crystal, symmetry, method, remark, E_f [eV per atom], observed
NaLiTi4O8, F-43m, DFT-PBEsol, -, -2.90, -
orthorhombic FeCoAs2, "Pmn2_1, orthorhombic", DFT-PBEsol, -, -0.35, -
tetragonal Ba122, "I4/mmm, tetragonal", MACE-MPA-0 (machine-learned potential), -, -0.53, -
Bi3SbS2Te4, Cm, rev-vdW-DF2, -, -0.27, -
cubic lanthanum dihydride, -, r2SCAN+D4, -, -0.80, formation enthalpy = -49.6 kcal/mol (dissociation pressure)
Cs3RbF4, Pm-3m, DFT-PBEsol, -, -2.65, -
orthorhombic dicalcium cuprate (Ca2CuO3), "Immm, orthorhombic", optB88-vdW, -, -2.54, -
tetragonal thallium monosulfide, "I4/mcm, tetragonal", vdW-DF, -, -0.39, formation enthalpy = -52.72 kJ/mol (298 K)
trigonal InGa5Al3Sb3As6, "P31m, trigonal", DFT-r2SCAN, doubtful: it includes the strain energy of another functional's geometry, -0.39, -
orthorhombic CdHg5Zn2S4Se4, "Amm2, orthorhombic", DFT-r2SCAN, -, -0.44, -
monoclinic Pd2SeS3, "Pc, monoclinic", DFT-r2SCAN, doubtful: it includes the strain energy of another functional's geometry, -0.33, -
monoclinic Ge2SeS3, "C2, monoclinic", DFT-PBE, doubtful: it includes the strain energy of another functional's geometry, -0.30, -
triclinic In3GaSe3S3, "P1, triclinic", rVV10, doubtful: it includes the strain energy of another functional's geometry, -0.53, -
monoclinic In2Al8P5As5, "Cm, monoclinic", revPBE, doubtful: it includes the strain energy of another functional's geometry, -0.48, -
orthorhombic Y2Sc3In3N8, "Cmm2, orthorhombic", DFT (LDA), doubtful: it includes the strain energy of another functional's geometry, -1.38, -
rhombohedral SnSi6C7, "R3m, rhombohedral", PET-OMat-S (machine-learned potential), -, -0.03, -
Ti4Al2CN, P-3m1, DFT-PBE, -, -0.96, -
monoclinic BiInS3, "Cm, monoclinic", PET-OMat-S+D3(BJ) (machine-learned potential), -, -0.47, -
monoclinic Mn5Pt3Ni4, "Pm, monoclinic", DFT (LDA), not the ground state; doubtful: it includes the strain energy of another functional's geometry, -0.01, -
orthorhombic cobalt tetraboride (CoB4), "Pnnm, orthorhombic", revPBE, doubtful: it includes the strain energy of another functional's geometry, -0.03, -
tetragonal Zr2Ag, "I4/mmm, tetragonal", optB88-vdW, doubtful: it includes the strain energy of another functional's geometry, -0.12, -
Al3InN2P2, R3m, SevenNet-l3i5 (machine-learned potential), -, -0.50, -
orthorhombic bismuth selenochloride (BiSeCl), "Pnma, orthorhombic", DFT (LDA), doubtful: it includes the strain energy of another functional's geometry, -0.67, -
monoclinic Pd2GeSi, "P2_1, monoclinic", DFT-PBEsol, -, -0.43, -
monoclinic ZrTi3SO7, "Cm, monoclinic", DFT-r2SCAN, doubtful: it includes the strain energy of another functional's geometry, -3.05, -
orthorhombic In2GaPAs2, "Imm2, orthorhombic", DFT (LDA), doubtful: it includes the strain energy of another functional's geometry, -0.21, -
Sn2SiGe3, Cmc21, PW91, doubtful: it includes the strain energy of another functional's geometry, 0.05, -
MoWCr2Si8, P-1, DFT (LDA), doubtful: it includes the strain energy of another functional's geometry, -0.45, -
trigonal TaMoSe3Te, "P3m1, trigonal", rev-vdW-DF2, -, -0.58, -
Sc3AlN4, Pm-3m, RPBE, -, -1.44, -
rhombohedral MgSiTe3, "R3m, rhombohedral", DFT (LDA), doubtful: it includes the strain energy of another functional's geometry, -0.19, -
Li2MgAg4Zn, R-3m, DFT-PBE, -, -0.21, -